orthorhombic Ca6PtZn5 [Cmmm, #65] | r2SCAN meta-GGA | N_3d(EF) of Ca in states/(eV·Ca atom): 0.60 | N_5d(EF) of Pt in states/(eV·Pt atom): 0.16 | N_3d(EF) of Zn in states/(eV·Zn atom): 0.005
orthorhombic CaYAgSe3 [Cmcm, #63] | HSE06 hybrid DFT | calculated Eg: 2.11 eV